| formula | symmetry | system | method | remark | result |
|---|---|---|---|---|---|
| AuPd2Sn | P4/mmm | on the lattice of AuAg2Sn | HSE06 | - | theoretical VBM–CBM gap 0.00 eV |
| Zr4Mo | C2/m | - | PET-OMAD-S (machine-learned potential) | without LO-TO splitting | highest optical phonon frequency at Γ 192 cm⁻¹ |
| ordered CdS0.75Se0.25 | I4/mmm | -2% uniaxial strain along [100] | PBEsol | - | V/N 20.1 A^3/atom |
| ScAl2N3 | I-4m2 | -2.25% uniaxial strain along [100] | HSE06 | - | theoretical VBM–CBM gap 3.52 eV |
| titanium monosulfide (TiS) | P-6m2 | +0.75% shear strain between [1-100] and [0001] | HSE06 | - | theoretical VBM–CBM gap 0.00 eV |
| ZrRhPdCu | Pmmm | on the lattice of ZrRhPdAu | HSE06 | - | theoretical VBM–CBM gap 0.00 eV |
| CaAl2Ge2 | C2/m | - | HSE06 | - | DOS within ~0.4 eV of E_F 0.060 states/eV per atom |
| TiVMoRu | F-43m | - | SCAN | - | V/N 14.3 A^3/atom |
| KTl2TaO4 | Cm | -1.5% biaxial strain in the (001) plane | r2SCAN | - | energy relative to the unstrained structure 1.688 meV/atom; average in-plane stress (tensile positive) -0.868 GPa |
| Mg4S3O5 | R3 | - | PBEsol | doubtful | electron effective mass m* 1.26 m0 |
| LuSi2TaO8 | I-4 | - | PBEsol | - | second-order elastic constant C13 149.1 GPa; second-order elastic constant C33 324.1 GPa; second-order elastic constant C44 88.50 GPa; Poisson's ratio (Voigt–Reuss–Hill average) 0.303; polycrystalline longitudinal elastic wave velocity v_l 7.048 km s⁻¹; polycrystalline transverse sound velocity 3.750 km s⁻¹ |
| Cs2SnCl4Br2 | I4/mmm | - | PBEsol | without LO-TO splitting | highest optical phonon frequency at Γ 285 cm⁻¹ |
| Na3AuTe2 | R-3c | - | r2SCAN | - | V/N 31.2 A^3/atom |
| ordered Ca2Pd2Zn0.5Cd0.5 | C2/m | - | PET-OMat-S (machine-learned potential) | - | lowest zone-centre optic mode frequency (negative when imaginary) 58.59 cm⁻¹ |
| Ga3PAs2 | I-4m2 | -1.2% biaxial strain in the (001) plane | TASK | - | theoretical VBM–CBM gap 2.11 eV |
| Ga3Al3P5As | P3m1 | - | PET-MAD-S 1.6 (machine-learned potential) | - | bulk modulus B 78 GPa |
| MgNb2Rh3 | P4/mmm | - | PET-OMat-S (machine-learned potential) | - | V/N 15.8 A^3/atom |
| Ta2O5 | Pmmn | -3% biaxial strain in the (001) plane | PBEsol | - | lowest zone-centre optic mode frequency (negative when imaginary) 17.42 cm⁻¹ |
| AuC2N3 | Cmcm | +1.2% biaxial strain in the (001) plane | rVV10 | - | energy relative to the unstrained structure 0.460 meV/atom; average in-plane stress (tensile positive) 0.416 GPa |
| zinc telluride (ZnTe) | - | +2.25% biaxial strain in the (111) plane, other dimensions held | LDA | - | energy relative to the unstrained structure 10.76 meV/atom; average in-plane stress (tensile positive) 2.751 GPa |
| ScGa2Al3 | P-4m2 | - | LDA | - | theoretical VBM–CBM gap 0.00 eV |
| NiPt | R-3m | on the lattice of RuPt | r2SCAN | doubtful: the result may have an error that comes from the set-up or the analysis | lowest zone-centre optic mode frequency (negative when imaginary) -178.3 cm⁻¹ |
| VRu2Zn | P4/mmm | - | PET-OMAD-S (machine-learned potential) | - | lowest zone-centre optic mode frequency (negative when imaginary) 138.3 cm⁻¹ |
| InAl4Sb5 | I-4 | - | HISS+SOC | without LO-TO splitting | highest optical phonon frequency at Γ 323 cm⁻¹ |